First-principles data

r2SCAN meta-GGA gives Sc3CoC4H in Immm (wavelength: 633, thickness: 10) a chroma of 7, an α_sol (flat surface) of 54 %, a visible light transmittance of a 10 nm thick film of 37 % and a hyperbolic bandwidth of 0.09 eV.